DFT results

BaMn4O8 in R-3m | SevenNet-l3i5 (machine-learned potential) | lowest optical-branch frequency at the BZ center (negative for an imaginary mode) -30.40 cm⁻¹
vacancy-ordered double perovskite Cs2TeCl6 | DFT-PBEsol | lowest optical-branch frequency at the BZ center (negative for an imaginary mode) 43.34 cm⁻¹ | mean electronic dielectric constant ε∞ 3.388